{"compound": "AlHI on Al-terminated NiAl(100)", "method": "rev-vdW-DF2", "remark": "some starts fell apart, so it may be short-lived", "Bader net charge Q_ads [e]": -0.70, "ΔΦ upon adsorption (1 adsorbate per 1.0 nm²) [eV]": 0.75, "highest harmonic vibrational frequency of the adsorbate [cm⁻¹]": 1453}
{"compound": "SiH3Cl adsorbed on Ru/Si-terminated CsCl-type RuSi(110) precovered with 6.2 CO per nm²", "system": "A = 0.97 nm²", "method": "rev-vdW-DF2", "remark": "it may split as it lands", "Bader net charge Q_ads [e]": 0.03, "Δφ on adsorption [eV]": -0.12, "highest harmonic vibrational frequency of the adsorbate [cm⁻¹]": 2164}
{"compound": "adsorbed Ir(CH2CHCH2)2(CH2CCH2) on Ir(111) with preadsorbed CH3C at 5.0 per nm²", "system": "A = 1.61 nm²", "method": "rev-vdW-DF2", "Bader net charge Q_ads [e]": -0.42, "Δφ on adsorption [eV]": -0.21, "highest harmonic vibrational frequency of the adsorbate [cm⁻¹]": 3108}
{"compound": "O3 adsorbed on hydroxyl-terminated MgO(111) with 13.1 bridging OH groups per nm²", "system": "molecularly adsorbed at 1.09 per nm²", "method": "r²SCAN+rVV10", "remark": "the gap nearly closes, so it's sensitive to the cell and method", "sum of the net atomic Bader charges over the adsorbate [e]": -0.45, "E_vac(after adsorption) − E_vac(before adsorption) [eV]": 1.68, "absolute Hirshfeld spin moment of the adsorbate [Bohr magnetons]": 0.47}
{"compound": "Ru(CH3)Cp(CO)2 adsorbed on Ru(0001) precovered with 10.1 O per nm²", "system": "A = 1.59 nm²", "method": "rev-vdW-DF2", "Bader net charge Q_ads [e]": -0.21, "Δφ on adsorption [eV]": -1.22, "highest harmonic vibrational frequency of the adsorbate [cm⁻¹]": 3168}
{"compound": "Hf(NMe2)4 adsorbed on Ge(100)-(2×1), with one SH and one H on each dimer, and every SH on the same side of the row", "system": "molecularly adsorbed at 0.78 per nm²", "method": "r²SCAN+rVV10", "remark": "at best metastable, as a reacted form is lower in r2SCAN+rVV10", "sum of the net atomic Bader charges over the adsorbate [e]": 0.00, "E_vac(after adsorption) − E_vac(before adsorption) [eV]": -0.32}
{"compound": "H2O* on Al/Rh-terminated RhAl(110) precovered with 3.0 AlCl/nm²", "system": "A = 1.01 nm²", "method": "rev-vdW-DF2", "remark": "the search may have missed a lower arrangement of the layer", "Bader net charge Q_ads [e]": -0.09, "Δφ on adsorption [eV]": -0.68, "highest harmonic vibrational frequency of the adsorbate [cm⁻¹]": 3482}
{"compound": "Ti(CH3)Cl on Al(CH3)-covered, Al-terminated Al3Ti(110) (Al(CH3) coverage 5.7 nm⁻²)", "system": "A = 1.4 nm²", "method": "rev-vdW-DF2", "remark": "the layer has a lower arrangement that the search missed; the search may have missed a lower arrangement of the layer", "Bader net charge Q_ads [e]": -0.33, "Δφ on adsorption [eV]": -0.06, "highest harmonic vibrational frequency of the adsorbate [cm⁻¹]": 3029}
{"compound": "W(CO)6 adsorbed on bare GaN(10-10)", "system": "coverage 1.01 per nm², intact", "method": "r²SCAN+rVV10", "remark": "at best metastable, as a reacted form is lower in r2SCAN+rVV10", "sum of the net atomic Bader charges over the adsorbate [e]": -0.27, "E_vac(after adsorption) − E_vac(before adsorption) [eV]": -0.32}
{"compound": "SiHCl3 adsorbate on Si-terminated Mo3Si(110) bearing 11.8 N atoms nm⁻²", "system": "A = 1.35 nm²", "method": "rev-vdW-DF2", "remark": "the surface itself rearranges; the layer rearranges into a lower form than its reference; may include a further rebuilding of the surface", "Bader net charge Q_ads [e]": -0.01, "Δφ on adsorption [eV]": -0.35, "highest harmonic vibrational frequency of the adsorbate [cm⁻¹]": 2238}
{"compound": "Ni(tmeda)Cl2 adsorbed on Ni/Si-terminated NiSi(111) precovered with 2.6 N(CH3)2 per nm²", "system": "1.54 nm² cell, tmeda: tetramethylethylenediamine", "method": "rev-vdW-DF2", "remark": "an adsorbed state may be short-lived", "Bader net charge Q_ads [e]": -0.06, "Δφ on adsorption [eV]": -0.63, "highest harmonic vibrational frequency of the adsorbate [cm⁻¹]": 3074}
{"compound": "trimethylsilyldimethylamine adsorbed on unpassivated nickel (100)", "system": "molecularly adsorbed at 1.04 per nm²", "method": "r²SCAN+rVV10", "sum of the net atomic Bader charges over the adsorbate [e]": 0.00, "ΔΦ [eV]": -1.50, "absolute Hirshfeld spin moment of the adsorbate [Bohr magnetons]": 0.07}
{"compound": "NF3 on fluorinated β-phase Ga2O3(010) with terminal and bridging F densities of 2.9 and 8.7 nm⁻²", "system": "molecularly adsorbed at 0.73 per nm²", "method": "r²SCAN+rVV10", "remark": "the surface is metastable, as it has a lower form", "sum of the net atomic Bader charges over the adsorbate [e]": 0.07, "E_vac(after adsorption) − E_vac(before adsorption) [eV]": -0.35}
{"compound": "CH3* on Co/Si-terminated CoSi(100) bearing 3.2 pre-adsorbed N,N′-dimethylacetamidinate (Me-amd) ligands per nm²", "system": "1.56 nm² cell, Me-amd: N,N'-dimethylacetamidinate", "method": "rev-vdW-DF2", "remark": "the layer has a lower arrangement that the search missed", "Bader net charge Q_ads [e]": -0.68, "Δφ on adsorption [eV]": -0.03, "highest harmonic vibrational frequency of the adsorbate [cm⁻¹]": 3100}
{"compound": "SiH4 adsorbate on Si-terminated NiSi2(111) bearing 13.0 Ni atoms nm⁻²", "system": "A = 1.15 nm²", "method": "rev-vdW-DF2", "Bader net charge Q_ads [e]": 0.04, "Δφ on adsorption [eV]": 0.05, "highest harmonic vibrational frequency of the adsorbate [cm⁻¹]": 2140}
{"compound": "HfCp2Cl2 adsorbed on bare RuO2(110)", "system": "molecularly adsorbed at 0.85 per nm²", "method": "r²SCAN+rVV10", "remark": "partly dissociated, with a bond stretched by over 18%; the slab's magnetism is unchecked; the slab's magnetism is probably much exaggerated; at best metastable, as a reacted form is lower in r2SCAN+rVV10", "sum of the net atomic Bader charges over the adsorbate [e]": 1.06, "ΔΦ [eV]": -1.28, "absolute Hirshfeld spin moment of the adsorbate [Bohr magnetons]": 0.07}
{"compound": "Zr(cyclo[C(CH2)CHCHCHCH])(MeCp) adsorbed on Al-terminated D023-ZrAl3(110)", "method": "rev-vdW-DF2", "Bader net charge Q_ads [e]": -0.70, "ΔΦ upon adsorption (1 adsorbate per 2.45 nm²) [eV]": -0.47, "highest harmonic vibrational frequency of the adsorbate [cm⁻¹]": 3192}
{"compound": "CH3 adsorbed on Al-terminated RuAl(100) precovered with 2.5 acac per nm²", "system": "1.61 nm² cell, acac: acetylacetonate", "method": "rev-vdW-DF2", "Bader net charge Q_ads [e]": -0.78, "Δφ on adsorption [eV]": 0.03, "highest harmonic vibrational frequency of the adsorbate [cm⁻¹]": 2985}
{"compound": "tmm adsorbed on Al/Cu-terminated η2-CuAl(001) (axes b < c < a)", "system": "tmm: trimethylenemethane", "method": "rev-vdW-DF2", "Bader net charge Q_ads [e]": -1.45, "ΔΦ upon adsorption (1 adsorbate per 1.23 nm²) [eV]": -0.16, "highest harmonic vibrational frequency of the adsorbate [cm⁻¹]": 3054}
{"compound": "SiMe3(OH) adsorbed on bare monoclinic ZrO2(-111)", "system": "coverage 0.75 per nm², intact", "method": "r²SCAN+rVV10", "remark": "at best metastable, as a reacted form is lower in r2SCAN+rVV10", "sum of the net atomic Bader charges over the adsorbate [e]": -0.01, "E_vac(after adsorption) − E_vac(before adsorption) [eV]": -0.49}
{"compound": "CH3N(CH2)NH adsorbed on Pt(111)", "method": "rev-vdW-DF2", "Bader net charge Q_ads [e]": -0.10, "ΔΦ upon adsorption (1 adsorbate per 1.29 nm²) [eV]": -1.17, "highest harmonic vibrational frequency of the adsorbate [cm⁻¹]": 3282}
{"compound": "O2/SrO-terminated tetragonal SrTiO3(001) (clean)", "system": "molecularly adsorbed at 0.83 per nm²", "method": "r²SCAN+rVV10", "remark": "the real surface's reconstruction is left out", "sum of the net atomic Bader charges over the adsorbate [e]": -0.16, "E_vac(after adsorption) − E_vac(before adsorption) [eV]": 0.22, "absolute Hirshfeld spin moment of the adsorbate [Bohr magnetons]": 1.80}
{"compound": "SiH3Cl on CH3-precovered (4.8 nm⁻²) Si-terminated tetragonal WSi2(112)", "system": "A = 1.24 nm²", "method": "rev-vdW-DF2", "Bader net charge Q_ads [e]": -0.01, "Δφ on adsorption [eV]": 0.18, "highest harmonic vibrational frequency of the adsorbate [cm⁻¹]": 2195}
{"compound": "SiH3SiH2SiH2 adsorbate on Si-terminated TaSi2(10-12) bearing 7.9 Br atoms nm⁻²", "system": "A = 1.53 nm²", "method": "rev-vdW-DF2", "remark": "the surface itself rearranges; the layer rearranges into a higher form than its reference, and a lower one may exist; the layer has a lower arrangement that the search missed; may include a further rebuilding of the surface", "Bader net charge Q_ads [e]": 0.04, "Δφ on adsorption [eV]": -0.35, "highest harmonic vibrational frequency of the adsorbate [cm⁻¹]": 2177}
{"compound": "SiH2Cl* on CO-precovered Ni-terminated δ-Ni2Si(100) (cell axes ordered b < a < c, 5.7 CO per nm²)", "system": "A = 1.05 nm²", "method": "rev-vdW-DF2", "remark": "the layer rearranges into a higher form than its reference, and a lower one may exist", "Bader net charge Q_ads [e]": 0.11, "Δφ on adsorption [eV]": 0.01, "highest harmonic vibrational frequency of the adsorbate [cm⁻¹]": 2167}
{"compound": "SiH3 adsorbed on Rh(111) precovered with 11.9 F per nm²", "system": "1.01 nm² cell", "method": "rev-vdW-DF2", "remark": "an adsorbed state may be short-lived", "Bader net charge Q_ads [e]": 0.60, "Δφ on adsorption [eV]": -0.56, "highest harmonic vibrational frequency of the adsorbate [cm⁻¹]": 2202}
{"compound": "MoI4 on I-precovered Mo(110) (5.3 I/nm²)", "system": "A = 1.12 nm²", "method": "rev-vdW-DF2", "remark": "an adsorbed state may be short-lived", "Bader net charge Q_ads [e]": -0.14, "Δφ on adsorption [eV]": 0.41, "highest harmonic vibrational frequency of the adsorbate [cm⁻¹]": 255}
{"compound": "Hf(HBr)NBr2 adsorbed on Hf/N-terminated HfN(100)", "method": "rev-vdW-DF2", "Bader net charge Q_ads [e]": -0.93, "ΔΦ upon adsorption (1 adsorbate per 1.03 nm²) [eV]": 0.53, "highest harmonic vibrational frequency of the adsorbate [cm⁻¹]": 1605}
{"compound": "Al(CH3)2 on the (101) face of Al/Cu-terminated θ-CuAl2", "method": "rev-vdW-DF2", "Bader net charge Q_ads [e]": 0.48, "ΔΦ upon adsorption (1 adsorbate per 1.41 nm²) [eV]": -0.03, "highest harmonic vibrational frequency of the adsorbate [cm⁻¹]": 3000}
{"compound": "SiH4 on PtSi(011) (axes b < a < c), Si termination, precovered with 15.8 Si per nm²", "system": "A = 1.58 nm²", "method": "rev-vdW-DF2", "remark": "the search may have missed a lower arrangement of the layer", "Bader net charge Q_ads [e]": -0.02, "Δφ on adsorption [eV]": -0.04, "highest harmonic vibrational frequency of the adsorbate [cm⁻¹]": 2177}
{"compound": "WCl5 adsorbed on the clean Ti(0001) surface", "system": "molecularly adsorbed at 0.84 per nm²", "method": "r²SCAN+rVV10", "remark": "the slab's magnetism is unchecked; the slab's magnetism is probably much exaggerated; at best metastable, as a reacted form is lower in r2SCAN+rVV10; some Bader basins are ill defined", "sum of the net atomic Bader charges over the adsorbate [e]": -3.14}
{"compound": "MoP(PF3) adsorbed on the Mo/N-terminated (001) surface of β-Mo2N", "method": "rev-vdW-DF2", "Bader net charge Q_ads [e]": -0.86, "ΔΦ upon adsorption (1 adsorbate per 1.08 nm²) [eV]": 0.48, "highest harmonic vibrational frequency of the adsorbate [cm⁻¹]": 767}